{"formula": "hexagonal lanthana", "sg": "P-3m1", "case": "Zr-on-La substitution complexed with the O self-interstitial, charge 0, spin 1/2, about Cs symmetry, nucleus: O with 1 Zr at 2.02 Å, 1 O at 2.12 Å and 2 La at 2.47 Å, part of the defect, 2.12 Å from the atom with the most spin", "xc": "HSE06", "remark": "this charge is never the stable one", "principal ¹⁷O hyperfine value (smallest in size) [MHz]": -7.11, "principal ¹⁷O hyperfine value (middle in size) [MHz]": -8.19, "principal ¹⁷O hyperfine value (largest in size) [MHz]": -225, "core-polarization part of the isotropic ¹⁷O hyperfine coupling [MHz]": 62.5}
{"formula": "SnF4(001)", "case": "ligand transfer F* + Hhfac → hfac* + HF, which hands hfac to a top Sn atom (originally bonded to 6 F), 1.65 nm² cell", "xc": "ωB97M-V//r2SCAN+rVV10", "remark": "not checked against measurements", "energy of the most strongly bound state found (relative to the separated reactants) [eV]": -0.77, "reaction energy (from the most strongly bound state found to the separated products) [eV]": 0.73}
{"formula": "amorphous ternary oxide containing gallium and zinc in a mole ratio of 1 to 2", "case": "Ga atom (with a share of the trapped electrons; neighbours O at 1.87, 1.91 and 1.93 Å; nearest metal Zn at 2.51 Å; 1.66 Å from the defect) at an O vacancy (charge 0; the missing O was bonded to 1 Ga and 3 Zn; nearest metals Zn at 1.4 Å, Ga at 1.7 Å, Zn at 1.9 Å, Zn at 2.4 Å and Zn at 3.4 Å)", "xc": "HSE06 ΔSCF on r2SCAN geometries", "remark": "not checked against measurements; a learned potential made the glass", "core-level Ga 2p binding-energy shift (relative to its element's mean in the defect-free film) [eV]": -0.63}
{"formula": "boron nitride", "case": "N PKA, hexagonal BN structure, atom with 3 B neighbours, 192 atoms at 0 K, lattice from r2SCAN+rVV10, recoil direction [0.76 -1 0.24 -0.22] (24° from a bond), passing 0.6 Å from the B atom 1.3 Å along the path, one run with a 32.6 eV recoil", "xc": "HSE06 on r2SCAN geometries", "remark": "not checked against measurements", "potential energy over the perfect crystal's (at the trajectory's highest frame) [eV]": 22.96}